DFT results

According to PET-OMat-S (machine-learned potential), Sc2Ga3InN6 (#146) has a G_VRH of 62.50 GPa, a Hill Young's modulus E_H of 163.2 GPa, a C11 of 230.7 GPa, a C12 of 90.17 GPa, a C13 of 93.83 GPa and a C33 of 245.0 GPa.
According to DFT-PBEsol, SnAg2BaSe3Te (#1) has a calculated energy gap between occupied and unoccupied states of 0.197 eV.
According to DFT-PBEsol, V_Ir (q = 0) (site 2 of 3) in Ir5WTi6 (#65) (pure-element reservoirs, 36-atom supercell) has a formation energy E_f of 2.37 eV.
According to DFT-PBEsol, the (001) surface of Ti2Sn (I4/mmm) (13.5 Å film) has a surface energy per unit area of 2.84 J/m^2.